Calculated properties

| crystal | space group | case | functional | remark | result |
|---|---|---|---|---|---|
| manganese antimonide | - | (10-10)-oriented film, thickness: approx. 10 Å | DFT-LDA | - | density of states within about 0.2 eV of the Fermi level 0.994 states/eV per atom; spin polarisation near the Fermi level -29.44 %; largest spin moment on one atom 2.936 μB |
| fluorite-type cobalt disilicide | - | (110) face, 7.5 Å thick layer | DFT (PBEsol) | - | density of states within about 0.2 eV of the Fermi level 0.625 states/eV per atom |
| Zr | - | (0001) film, about 13 Å thick, with Sc for the outermost Zr | BLYP | - | density of states within about 0.2 eV of the Fermi level 1.263 states/eV per atom |
| orthorhombic titanium monosilicide | Cmmm | - | WC | - | density of states within about 0.2 eV of the Fermi level 0.571 states/eV per atom; mean Fermi velocity 4.425 10⁵ m/s |
| tetragonal Ga2Zr3 | P4/mbm | (100) face, 3.6 Å thick layer | DFT (PBE) | - | density of states within about 0.2 eV of the Fermi level 1.515 states/eV per atom |
| Pd | Fm-3m | (001) surface, 7.8 Å film | DFT (PBEsol) | - | density of states within about 0.2 eV of the Fermi level 2.099 states/eV per atom |
| Cu | - | (001) film, about 11 Å thick, with Pd for the outermost Cu | optB86b-vdW | - | density of states within about 0.2 eV of the Fermi level 0.519 states/eV per atom |
| monoclinic TiNb2HfC4 | C2/m | (010) face, 4.7 Å thick layer | DFT-LDA | - | density of states within about 0.2 eV of the Fermi level 0.591 states/eV per atom |
| NbS2 | P63/mmc | - | PBE+D3(BJ) | - | density of states within about 0.2 eV of the Fermi level 0.848 states/eV per atom |
| TiWMoNi | F-43m | (110) surface, 6.6 Å film | DFT (PBE) | - | density of states within about 0.2 eV of the Fermi level 1.184 states/eV per atom |
| trigonal AlB2P2As | P3m1 | (11-20) face, 10.0 Å thick layer | r2SCAN meta-GGA | - | density of states within about 0.2 eV of the Fermi level 0.105 states/eV per atom |
| MnNbGe4 | - | (100)-oriented film, ~8 Å thick ({001} of the parent tetragonal lattice), outermost Ge replaced by Pb | WC | - | density of states within about 0.2 eV of the Fermi level 0.843 states/eV per atom; spin polarisation near the Fermi level -16.02 %; largest spin moment on one atom 2.528 μB |
| CoNiGeSi | Pmc21 | (010) surface, 5.9 Å film | r2SCAN meta-GGA | - | density of states within about 0.2 eV of the Fermi level 0.479 states/eV per atom |
| tetragonal AlGaIrRu | P4mm | (110) face, 8.5 Å thick layer | DFT (PBEsol) | - | density of states within about 0.2 eV of the Fermi level 0.755 states/eV per atom |
| tetragonal MoW | P4/mmm | - | WC | - | density of states within about 0.2 eV of the Fermi level 0.542 states/eV per atom |
| orthorhombic TiZrSi2 | Pmn2_1 | (010) face, 6.7 Å thick layer | r²SCAN+SOC | - | density of states within about 0.2 eV of the Fermi level 0.458 states/eV per atom |
| rhombohedral ferric oxide | R-3c | (10-11) face, 7.8 Å thick layer | DFT (PBEsol) | - | density of states within about 0.2 eV of the Fermi level 0.653 states/eV per atom; spin polarisation near the Fermi level -54.03 %; largest spin moment on one atom 2.589 μB |
| rhombohedral NbTaC2 | R-3m | (11-20) face, 6.3 Å thick layer | r²SCAN+SOC | doubtful | density of states within about 0.2 eV of the Fermi level 0.419 states/eV per atom |
| IrNiSi2 | Pmc21 | - | DFT (PBE) | - | density of states within about 0.2 eV of the Fermi level 0.341 states/eV per atom; shear modulus (Hill average) 78.20 GPa; Young's modulus (Hill average) 205.8 GPa; Poisson's ratio (Hill average) 0.316; longitudinal speed of sound in a polycrystal 5.524 km/s; transverse speed of sound in a polycrystal 2.867 km/s |
| PdNiGe2 | Pmc21 | (010) surface, 6.0 Å film | DFT (PBEsol) | - | density of states within about 0.2 eV of the Fermi level 0.586 states/eV per atom |
| TiSi2-type titanium digermanide | - | (100) face, 5.0 Å thick layer | DFT (PBEsol) | - | density of states within about 0.2 eV of the Fermi level 0.702 states/eV per atom |
| Ni3Fe2 | - | (001)-oriented film, thickness ≈ 13 Å, indexed as {110} in the underlying cubic cell | r2SCAN meta-GGA | - | density of states within about 0.2 eV of the Fermi level 0.788 states/eV per atom; spin polarisation near the Fermi level -59.57 %; largest spin moment on one atom 2.993 μB |
| trigonal Cd3S2Se | P-3m1 | (11-20) face, 5.8 Å thick layer | DFT (PBEsol) | - | density of states within about 0.2 eV of the Fermi level 0.342 states/eV per atom |
| Ni2Y2Ge | - | (100)-oriented film, approximately 8 Å thick, indexed in the ordered unit cell, with Co on the outermost Ni sites | DFT (PBEsol) | doubtful | density of states within about 0.2 eV of the Fermi level 0.948 states/eV per atom |